Calculated properties

Calculations on MnSnVO6 (Pca2_1) with r²SCAN+U+rVV10 (remark: the magnetic order is undecided) yield a largest site-resolved magnetic moment of 3.17 Bohr magnetons, a net magnetization of 0.49 T and a magnetic energy difference ΔE = E_other − EFM (lowest-energy other order) of 0.0 meV per magnetic atom.
Calculations on La3O4 (P-3m1) with r²SCAN yield a heat of formation of -3.48 eV per atom.
With r²SCAN, we obtain for LaMn3Cr4O12 (Im-3) a V/N of 10.1 Å^3/atom.
With r²SCAN, we obtain for the (01-15) surface plane of NaSrI3 (R-3) a surface energy per unit area of 0.15 J/m2.
Calculations on SrB2O3(OH)2 (Cm) with r²SCAN+rVV10 yield a heat of formation of -2.38 eV per atom.
With r²SCAN, we obtain for Ti2FeGa (Fm-3m) a ρ_calc of 6.20 g cm⁻³, an energy relative to the most stable decomposition products of 52 meV/atom, a cohesive energy of 4.57 eV per atom and a DOS at EF of 0.57 per eV per atom.
With r²SCAN+rVV10, we obtain for AgSc2O2(PO4) (P-1) a heat of formation of -2.90 eV per atom.
With r²SCAN+rVV10, we obtain for PtCu2P2 (Cmc21) a net magnetic moment μ of 0.00 μB per atom.
With HSE, we obtain for BeAl2SiN4 (Pc) a computed lowest direct bandgap of 6.55 eV, a ρ_calc of 3.28 g cm⁻³ and an energy relative to the most stable decomposition products of 19 meV/atom.
Calculations on GdRuO3 (Pnma) with HSE yield a computed E_gap of 1.72 eV.
With r²SCAN0, we obtain for Li3AlF6 (R3) a V/N of 9.0 Å^3/atom.
Calculations on the (100) surface plane of SmS (Fm-3m) with GGA-PBEsol yield a work function Φ of 2.49 eV.
Calculations on Ca3ScAlSb4 (Pbam) with r²SCAN yield a net magnetic moment μ of 0.00 μB per atom.
Calculations on NdCuO3 (Pnma) with r²SCAN+U (remark: 4f moments left out) yield a net magnetic moment μ of 0.00 μB per atom.
Calculations on LaRhS3 (Pnma) with r²SCAN+rVV10 yield a computed lowest direct bandgap of 0.91 eV.
Calculations on MoCu3 (P-1) with r²SCAN yield a heat of formation of 0.04 eV per atom.
With r²SCAN+rVV10, we obtain for Al2Se3 (Cmc2_1) (spin polarization neglected) a ρ_calc of 3.94 g cm⁻³ and a cohesive energy of 4.07 eV per atom. In the lab, Al2Se3 (defect wurtzite, P63mc) shows a density of 3.91 g/cm³. In the lab, Al2Se3 (phase not stated) shows a cohesive energy of 3.93 eV per atom (heats of formation).
With r²SCAN+U, we obtain for SrCuMn2O5 (P21/m) a net magnetic moment μ of 0.00 μB per atom.
Calculations on Cr2IrSe5 (C2/c) with r²SCAN+rVV10 yield a net magnetic moment μ of 0.00 μB per atom.
With r²SCAN, we obtain for CrNi2Ir (P3_121) a V/N of 12.0 Å^3/atom.
With r²SCAN, we obtain for BaCaPtAs2 (P2_1) a ρ_calc of 6.60 g cm⁻³, an energy relative to the most stable decomposition products of 68 meV/atom and a cohesive energy of 4.25 eV per atom.
With r²SCAN, we obtain for SrTaCu2As3 (P4_2/mnm) a net magnetic moment μ of 0.00 μB per atom.
With r²SCAN, we obtain for In3Al2N5 (C2) a ρ_calc of 5.87 g cm⁻³, an energy relative to the most stable decomposition products of 43 meV/atom and a cohesive energy of 4.50 eV per atom.
With r²SCAN, we obtain for TmFe4Al8 (I4/mmm) (remark: 4f moments left out) a largest site-resolved magnetic moment of 1.94 Bohr magnetons, a net magnetization of 0.42 T, an absolute DOS spin polarization at EF of 46 % and a magnetic energy difference ΔE = E_other − EFM (lowest-energy other order) of 4 meV per magnetic atom.
With r²SCAN, we obtain for CuMgAuO2 (Amm2) (remark: the magnetic order is undecided) a net magnetic moment μ of 0.00 μB per atom.
Calculations on Fe3AlO6 (R3) with HSE yield a computed E_gap of 3.41 eV.
With r²SCAN, we obtain for Rh(BF4)F2 (C2/m) a ρ_calc of 3.74 g cm⁻³, an energy relative to the most stable decomposition products of 38 meV/atom and a cohesive energy of 4.48 eV per atom.
With AFQMC on cohesion (with the RPA's size correction), we obtain for AgGaO2 (I-42d) an AFQMC cohesive energy of 4.21 eV per atom and a ratio of the correlation contribution to the total cohesive energy of 43 %.
Calculations on the (211) surface plane of LiCuP2N4 (I-4) with r²SCAN (remark: may be polar) yield a surface energy per unit area of 2.03 J/m2.
Calculations on Rh2Si3Bi (P1) with r²SCAN yield a net magnetic moment μ of 0.00 μB per atom.
Calculations on BiScSnO5 (C2/c) with r²SCAN+rVV10 yield a V/N of 13.1 Å^3/atom.
Calculations on HfTi2N4 (Pnma) with r²SCAN yield a ρ_calc of 7.66 g cm⁻³, an energy relative to the most stable decomposition products of 76 meV/atom and a cohesive energy of 6.67 eV per atom.